{"compound": "TlBH4", "space_group": "No. 216", "method": "r²SCAN", "ΔE(VB1–VB2) [eV]": 1.07}
{"compound": "Na3IrN6O12", "space_group": "No. 166", "method": "r²SCAN", "ΔE(VB1–VB2) [eV]": 0.00}
{"compound": "C22H18O8", "space_group": "No. 2", "method": "r2SCAN+rVV10", "ΔE(VB1–VB2) [eV]": 0.02}
{"compound": "Tl2Zr(PO4)2", "space_group": "P-3", "method": "r²SCAN", "ΔE(VB1–VB2) [eV]": 0.00}
{"compound": "AgHgPO4", "space_group": "Fdd2", "method": "r²SCAN", "ΔE(VB1–VB2) [eV]": 0.18}
{"compound": "C14H11BrN2O4", "space_group": "No. 2", "method": "r2SCAN+rVV10", "ΔE(VB1–VB2) [eV]": 0.00}
{"compound": "LiNaCsH3", "space_group": "No. 63", "method": "r²SCAN", "ΔE(VB1–VB2) [eV]": 1.34}
{"compound": "NaK2Rb3Br6", "space_group": "No. 12", "method": "r2SCAN+rVV10", "ΔE(VB1–VB2) [eV]": 0.00}